Computed values

At the ωB97M-V/SMD//B3LYP-D4 level, the first intermediate in the aqueous cleavage of the Si-Si bond of SiF3-Si(SiH3)2GeH3 (a cluster model of SiGe) by OH⁻ (3 further explicit waters, etchant at 1 mol/L, associative path; at this point: adduct) shows a Wiberg bond index of the Si–Si bond to the leaving group of 0.83, an intrinsic atomic orbital partial charge on the central silicon atom of 1.70 e, a q$_{IAO}$(leaving Si) of -0.24 e and a Si-O Wiberg bond order (new bond) of 0.71.
According to ωB97M-V/SMD//B3LYP-D4, the first intermediate in the aqueous oxidation of the Si-Si bond of Si(OH)3-SiH2OH (a cluster model of silicon) by H2O2 (3 further explicit waters, etchant at 1 mol/L, multistep oxidation; at this point: adduct) has a Wiberg bond index of the Si–Si bond to the leaving group of 0.81, an intrinsic atomic orbital partial charge on the central silicon atom of 1.50 e and a q$_{IAO}$(leaving Si) of 0.72 e.
According to ωB97M-V/SMD//B3LYP-D4, the intermediate in the aqueous oxidation of the Si-Si bond of Si(SiH$_{3}$)(OH)$_{2}$-SiH$_{3}$ (a cluster model of silicon) by H$_{2}$O$_{2}$ (6 further explicit waters, etchant at 1 mol/L, multistep oxidation; at this point: adduct) has a Wiberg bond index of the Si–Si bond to the leaving group of 0.89, an intrinsic atomic orbital partial charge on the central silicon atom of 1.12 e and a q$_{IAO}$(leaving Si) of 0.27 e.
At the ωB97M-V/SMD//B3LYP-D4 level, the second transition state in the aqueous cleavage of the Si-Si bond of SiH2(OH)-SiH3 (a cluster model of silicon) by F⁻ with NH4⁺ (3 further explicit waters, etchant at 1 mol/L, its parts already together, associative path; at this point: Si-Si breaks) shows a Wiberg bond index of the Si–Si bond to the leaving group of 0.24, an intrinsic atomic orbital partial charge on the central silicon atom of 1.36 e and a q$_{IAO}$(leaving Si) of -0.24 e.
At the ωB97M-V/SMD//B3LYP-D4 level, the first transition state in the aqueous oxidation of the Si-Si bond of Si(SiH3)3-SiH3 (a cluster model of silicon) by H2O2 with HF (3 further explicit waters, etchant at 1 mol/L, its parts already together, multistep oxidation; at this point: Si-F forms and 2 H transfers) shows a Wiberg bond index of the Si–Si bond to the leaving group of 0.82, an intrinsic atomic orbital partial charge on the central silicon atom of -0.26 e and a q$_{IAO}$(leaving Si) of 0.66 e.
At the ωB97M-V/SMD//B3LYP-D4 level, the second transition state in the aqueous cleavage of the Si-Si bond of Si(OH)$_{3}$-SiH(SiH$_{3}$)$_{2}$ (a cluster model of silicon) by HF (3 further explicit waters, etchant at 1 mol/L, associative path; at this point: Si-Si breaks) shows a Wiberg bond index of the Si–Si bond to the leaving group of 0.26, an intrinsic atomic orbital partial charge on the central silicon atom of 1.90 e and a q$_{IAO}$(leaving Si) of -0.43 e.
According to ωB97M-V/SMD//B3LYP-D4, the third transition state in the aqueous cleavage of the Si-Si bond of SiF3-Si(SiH3)2GeH3 (a cluster model of SiGe) by F⁻ (3 further explicit waters, etchant at 1 mol/L, associative path; at this point: Si-Si breaks) (remark: the vibrations don't confirm a saddle) has a Wiberg bond index of the Si–Si bond to the leaving group of 0.06, an intrinsic atomic orbital partial charge on the central silicon atom of 2.05 e and a q$_{IAO}$(leaving Si) of -0.48 e.
At the ωB97M-V/SMD//B3LYP-D4 level, the first transition state in the aqueous oxidation of the Si-Si bond of SiF-Si at a corner of a ten-atom cage cut from silicon and capped with H, as on a (111) face (a cluster model of silicon) by H2O2 with F⁻ (3 further explicit waters, etchant at 1 mol/L, its parts already together, multistep oxidation; at this point: Si-O forms and 2 H transfers) shows a Wiberg bond index of the Si–Si bond to the leaving group of 0.93, an intrinsic atomic orbital partial charge on the central silicon atom of 0.71 e, a q$_{IAO}$(leaving Si) of 0.19 e and a WBI(Si–O, forming) of 0.25.
According to ωB97M-V/SMD//B3LYP-D4, the second transition state in the aqueous oxidation of the Si-Si bond of Si(OH)3-Si(GeH3)3 (a cluster model of SiGe) by H2O2 (3 further explicit waters, etchant at 1 mol/L, multistep oxidation; at this point: Si-O forms, Si-Si breaks, O-O breaks and 2 H transfers) has a Wiberg bond index of the Si–Si bond to the leaving group of 0.62, an intrinsic atomic orbital partial charge on the central silicon atom of 1.65 e and a q$_{IAO}$(leaving Si) of -0.09 e.
According to ωB97M-V/SMD//B3LYP-D4, the first intermediate in the aqueous cleavage of the Si-Si bond of SiH3-SiH3 (a cluster model of silicon) by water (6 further explicit waters, in pure water, associative path; at this point: adduct) has a Wiberg bond index of the Si–Si bond to the leaving group of 0.97, an intrinsic atomic orbital partial charge on the central silicon atom of 0.52 e, a q$_{IAO}$(leaving Si) of 0.32 e and a Si-O Wiberg bond order (new bond) of 0.32.
At the ωB97M-V/SMD//B3LYP-D4 level, the second transition state in the aqueous cleavage of the Si-Si bond of SiH(SiH3)(OH)-SiH3 (a cluster model of silicon) by HF2⁻ with NH4⁺ (3 further explicit waters, etchant at 1 mol/L, its parts already together, associative path; at this point: Si-Si breaks and 3 H transfers) shows a Wiberg bond index of the Si–Si bond to the leaving group of 0.10, an intrinsic atomic orbital partial charge on the central silicon atom of 1.25 e and a q$_{IAO}$(leaving Si) of -0.27 e.
According to ωB97M-V/SMD//B3LYP-D4, the second intermediate in the aqueous oxidation of the Si-Si bond of SiH2(OH)-SiH3 (a cluster model of silicon) by H2O2 with F⁻ (3 further explicit waters, etchant at 1 mol/L, its parts already together, multistep oxidation; at this point: adduct) has a Wiberg bond index of the Si–Si bond to the leaving group of 0.96, an intrinsic atomic orbital partial charge on the central silicon atom of 0.84 e and a q$_{IAO}$(leaving Si) of 0.32 e.